{"formula": "M-phase (P21/c) ZrO2 (-111) film with 6 layers of metal ions and vacuum on both sides", "case": "bare, doped with 1 Ge for Zr per 44 Å² cell, dopants in the middle layers", "xc": "LDA on r2SCAN+rVV10 geometries", "remark": "not checked against measurements", "solution energy (taking up rutile GeO2 and giving off monoclinic ZrO2) [eV per Ge]": 1.077, "magnitude of the change on doping in the vacuum-level step [eV]": 0.00}